BaPtH3 (I4/mmm) was studied in r2SCAN+rVV10, where its mean atomic volume equals 13 Å³/atom.
γ-MgH<sub>2</sub> was studied in DFT-r2SCAN, where its lattice thermal conductivity along the a axis at 300 K from the Boltzmann transport equation with r2SCAN equals 20.14 W/m·K, its component of the lattice thermal conductivity tensor along b at 300 K (DFT-r2SCAN, BTE) equals 17.85 W/m·K, its κ<sub>L</sub>,c(300 K) from DFT (r2SCAN) + phonon BTE equals 23.32 W/m·K, its phonon mean free path at 50% cumulative lattice thermal conductivity at 300 K (BTE, r2SCAN) equals 38.3 nm, its direction-averaged phonon thermal conductivity of the isotopically pure crystal at 300 K from the Boltzmann transport equation with r2SCAN equals 22.84 W/m·K and its 4ph scattering rate Γ<sub>4ph</sub> normalised by the total rate for heat-carrying modes at 300 K (BTE with r2SCAN force constants) equals 4.2 %.
Within DFT-HSE06, Hf7Sn3O20 (P2/c) is found to have a ΔH<sub>f</sub> of -3.0 eV per atom.
tetragonal cadmium gallium tin phosphide CdGa<sub>2</sub>SnP<sub>4</sub> (P-42m) was studied in r2SCAN+rVV10, where its calculated energy band gap equals 0.8 eV.
Within r2SCAN+rVV10, Lu2ZrS5 (C2/m) is found to have a mean atomic volume of 24 Å³/atom.
Within strained cells' stresses (r2SCAN), LuCoTe (F-43m) (temperature: 300, bands: hse06, carriers: holes, doping: 19) is found to have a longitudinal modulus C<sub>L</sub> as entered in AMSET of 202 GPa.
MoF4 (I4/mmm) was studied in r2SCAN+U+rVV10, where its net spin moment equals 0.0 μB/atom.
the tetragonal CsCuGeSe<sub>3</sub>(2 0 1) surface (P42<sub>1</sub>2) was studied in DFT-r2SCAN, where its surface energy γ equals 0.2 J m⁻².